First-principles data

With HSE06 on r2SCAN geometries, we obtain for the P42/mnm phase of SnO2 containing 1.7×10²¹ tungsten atoms per cm³ in place of 6.25% of its tin atoms (neutral dopants on a regular lattice, r2SCAN cell of the dopant-free crystal, SOC off) (remark: not checked against measurements; dopant states pin the Fermi level, so the carrier count is an estimate) a mean energy of the lowest majority-spin W d level in the conduction band (above the valence band edge) of 3.58 eV, a bottom of the lowest majority-spin W d level in the conduction band (above the valence band edge) of 3.53 eV, a top of the lowest majority-spin W d level in the conduction band (above the valence band edge) of 3.63 eV, an occupancy f of the lowest W-d level in the CB (majority spin) of 99 % and a share on W of the lowest majority-spin W d level in the conduction band of 70 %.
With DFT-r2SCAN, we obtain for In2O3 (Ia-3) with W on 6.25% of the In sites (1.9×10²¹ cm⁻³) (periodic array of neutral dopants, site beside 6 O, at the undoped r2SCAN lattice, site symmetry 2, no spin-orbit coupling) (remark: not checked against measurements; another form is close in energy, and other methods may prefer it) a mean energy of the lowest majority-spin W d level in the conduction band (above the valence band edge) of 2.86 eV, a bottom of the lowest majority-spin W d level in the conduction band (above the valence band edge) of 2.73 eV, a top of the lowest majority-spin W d level in the conduction band (above the valence band edge) of 3.10 eV, an occupancy f of the lowest W-d level in the CB (majority spin) of 100 % and a share on W of the lowest majority-spin W d level in the conduction band of 66 %.
With TASK on r2SCAN geometries, we obtain for InGaZnO4 (R3m) with W on 25% of the Ga sites (3.1×10²¹ cm⁻³) (crystal with Ga and Zn in separate layers, periodic array of neutral dopants, at the undoped r2SCAN lattice, site symmetry m, no spin-orbit coupling) (remark: not checked against measurements; another form is close in energy, and other methods may prefer it; dopant states pin the Fermi level, so the carrier count is an estimate) a mean energy of the lowest majority-spin W d level in the conduction band (above the valence band edge) of 2.59 eV, a bottom of the lowest majority-spin W d level in the conduction band (above the valence band edge) of 2.14 eV, a top of the lowest majority-spin W d level in the conduction band (above the valence band edge) of 2.71 eV, an occupancy f of the lowest W-d level in the CB (majority spin) of 100 % and a share on W of the lowest majority-spin W d level in the conduction band of 69 %.